DFT results

formula  case  method  remark  result
the gas-phase dissociative ionization e⁻ + InH2(SMe) → InH(SMe) + H⁺ + 2 e⁻  -  r²SCAN-D4//ωB97X-D3(BJ)  not checked against measurements  thermochemical reaction threshold ΔE(0 K) 16.46 eV
Mo(110) with 0.9 F per nm² on its terrace  etch step *Mo + *F → MoF(g) (the Mo is an adatom, and takes F from the terrace), 1.12 nm² cell  rev-vdW-DF2//r²SCAN+rVV10  not checked against measurements; a higher saddle may lie on the way; the open-shell product is less sure  overall energy barrier, desorption included (largest energy rise from any state to any later state) 5.55 eV
magnesium oxide  sodium-nitrogen pair (Na_Mg–N_O), q = +3, point group C1  r2SCAN  -  average distance between the defect N atom and 2 neighboring O atoms 1.396 angstrom; total spin moment m_spin 1 μ_B
Ru–O bond cleavage in adsorbed RuO on Ru(0001), leaving Ru* and O*  -  rev-vdW-DF2  this method puts whole depositions too far uphill  reaction energy for separately adsorbed reactants and products -0.51 eV
the aqueous cleavage of the Si-Si bond of SiH2(OH)-SiH2BH3⁻ (a cluster model of boron-doped silicon) by HF  3 further explicit waters, etchant at 1 mol/L, associative path  DLPNO-CCSD(T)/CBS//B3LYP-D4 plus ωB97M-V/SMD solvation  this method missed its lab check  overall free-energy barrier ΔG‡ (25 °C, largest climb from the reactants or any earlier minimum) 144.2 kJ/mol; log10(k_Eyring/s⁻¹) per bond at 25 °C with 1 mol/L etchant -12.5
reaction Ir(OH)₃(g) + e⁻ → Ir(OH)₂(g) + OH⁻(g)  -  PBE0-D3(BJ)//ωB97X-D3(BJ)  not checked against measurements; a ground state's spin is unsure  thermochemical reaction threshold ΔE(0 K) 1.66 eV
elementary step SiF₃I* + * → SiF₂I* + F* on C54-TiSi₂(111) with Si termination  -  harmonic transition-state theory on optB88-vdW//rev-vdW-DF2  the same calculation in rev-vdW-DF2 missed its lab check on barriers; a lower path, on which other bonds change too, may exist; only an estimate, as no saddle converged  log10 of the forward rate coefficient in s⁻¹ at 200 °C 3.8; log10 of the forward rate coefficient in s⁻¹ at 300 °C 5.2; log10 of the forward rate coefficient in s⁻¹ at 400 °C 6.2; log10 of the reverse rate coefficient in s⁻¹ per surface site at 300 °C, for unit coverages of the reacting species 2.2; log10 of the reactive sticking coefficient at 300 °C -7.7
aluminum nitride  molybdenum replacing aluminum (Mo_Al)  r2SCAN  this charge state isn't settled  distance between Mo and its nearest neighbor N in the 0 charge state 2.05 angstrom; off-center displacement of Mo (charge state 0) 0.16 angstrom